When Ru(acac)2(CO) adsorbed on Al-terminated RuAl(100) (acac: acetylacetonate) is calculated with rev-vdW-DF2 (remark: some starts fell apart, so it may be short-lived), the shortest bond from adsorbate Ru to surface Al is 2.45 Å, the shortest bond from adsorbate O to surface Al is 1.79 Å, the shortest bond from adsorbate C to surface Al is 2.54 Å, the longest Ru-C bond length within the adsorbate is 2.34 Å, the longest C-C bond length within the adsorbate is 1.52 Å and the longest C-O bond length within the adsorbate is 1.34 Å.